Calculated properties

Al<sub>8</sub>NP<sub>7</sub> in No. 115 by LDA -> computed widest gap near the Fermi level 0.790 eV, computed gap between filled and empty levels 0.790 eV
FeCo<sub>2</sub>Se<sub>4</sub> in No. 12, (001) face, film 5.3 angstroms in thickness by PBEsol -> density of states within about 0.2 eV of the Fermi level 0.903 states/eV per atom, spin polarisation near the Fermi level -12.07 %, largest spin moment on one atom 1.337 μB
CaAuAs in P63mc, (11-20) surface, 8.8 Å film by PBEsol -> electron affinity 3.67 eV
Pd<sub>2</sub>NiAu in No. 166, (11-20) face, film 8.3 angstroms in thickness by AM05 -> work function 4.60 eV
Sc<sub>3</sub>InHf<sub>2</sub>N<sub>6</sub> in No. 6 by HSE06 -> density of states within about 0.4 eV of the Fermi level 0.153 states/eV per atom
Ta4RhCo in P4/mcc, (101) surface, 7.8 Å film by PBEsol -> density of states within about 0.2 eV of the Fermi level 1.080 states/eV per atom
LaVO<sub>3</sub> in No. 167, neutral point defect Vac<sub>V</sub>, 30-atom supercell by r²SCAN (remark: not the ground state) -> mean outward shift of the defect site's first shell of neighbours 0.162 Å, largest shift of a host atom 0.273 Å
Ca2Au3InGa4 in P-4m2 by r²SCAN -> density of states within about 0.4 eV of the Fermi level 0.397 states/eV per atom
La4SbP2Se in P2/m, As substituting for P (site 1 of 2), 1 in 8 by PET-OMat-S (machine-learned potential) -> substitution energy 0.06 eV
Ti<sub>2</sub>Co in No. 139, (100) face, film 11.8 angstroms in thickness by r²SCAN -> density of states within about 0.2 eV of the Fermi level 0.844 states/eV per atom, spin polarisation near the Fermi level 8.62 %, largest spin moment on one atom 1.244 μB
Sr<sub>3</sub>Au<sub>2</sub>Ge<sub>2</sub>, (001)-oriented slab, film thickness ~14 Å, plane indexed on the ordered lattice, Na replacing the outermost Sr atoms by r²SCAN -> work function 2.82 eV
La<sub>3</sub>ZnIn<sub>2</sub> in No. 123, (110) face, film 10.6 angstroms in thickness by vdW-DF3-opt1 -> density of states within about 0.2 eV of the Fermi level 0.917 states/eV per atom
WSTe in No. 216, (001) face, film 10.2 angstroms in thickness by HSE06 (remark: doubtful: it includes the strain energy of another functional's geometry) -> surface energy 0.36 J/m2
NiAl<sub>2</sub> in No. 225 by mBEEF -> volume 14.7 Å³/atom
Co<sub>3</sub>Si in No. 140, (101) face, film 6.0 angstroms in thickness by HSE06 -> density of states within about 0.2 eV of the Fermi level 0.173 states/eV per atom, spin polarisation near the Fermi level 26.33 %, largest spin moment on one atom 2.063 μB
WRh<sub>3</sub> in No. 194, substitutional vanadium impurity at the W site, substituted fraction x = 1/6 by PBEsol -> density of states within about 0.4 eV of the Fermi level 0.700 states/eV per atom